Crystal	Theory	Ge-F distance to the leaving ligand in the reactant [Å]	Total Wiberg-Mayer bond order to the leaving ligand	Relaxed force constant of the bond that breaks [N/m]	Bader charge on the leaving ligand in the reactant [e]	Electronic dissociation energy to unrelaxed fragments [kJ/mol]
gas-phase reaction GeH2F2 → GeH2F + F	PBE0-D3(BJ)	1.720	0.68	458	-0.72	537